crystal & case & method & remark & oxygen-17 quadrupolar coupling C_Q [MHz] & quadrupolar asymmetry \\
\hline
amorphous InGaZnO4 quenched at 3 K/ps & O atom (bonded to 1 In and 2 Ga; to 2 In and 2 Ga without the defect; 3.03 Å from the defect) at an O vacancy holding one H (charge +1; as H on metal; the missing O was bonded to 1 In, 1 Ga and 2 Zn; nearest metals Zn at 1.7 Å, Zn at 1.8 Å, Ga at 2.1 Å, In at 3.0 Å and Zn at 3.2 Å) & r2SCAN & such values missed their lab check; a learned potential made the glass; includes a lasting rearrangement of the glass & -5.37 & 0.68 \\